{"compound": "Cu2Na2Se4U", "space_group": "#12", "method": "r2SCAN meta-GGA", "energy above the convex hull [meV/atom]": 3, "cohesive energy (E_coh) [eV atom⁻¹]": 3.94, "D_calc [g/cc]": 5.95}
{"compound": "C19H19NS", "space_group": "P21", "method": "r2SCAN+rVV10", "energy above the convex hull [meV/atom]": 197, "cohesive energy (E_coh) [eV atom⁻¹]": 4.94, "D_calc [g/cc]": 1.27}
{"compound": "Na6(PO4)2·H2O", "space_group": "#15", "method": "r2SCAN meta-GGA", "energy above the convex hull [meV/atom]": 0.0, "cohesive energy (E_coh) [eV atom⁻¹]": 4.46, "D_calc [g/cc]": 2.72}
{"compound": "C28H40N4O4", "space_group": "P-1", "method": "r2SCAN+rVV10", "energy above the convex hull [meV/atom]": 132, "cohesive energy (E_coh) [eV atom⁻¹]": 4.67, "D_calc [g/cc]": 1.29}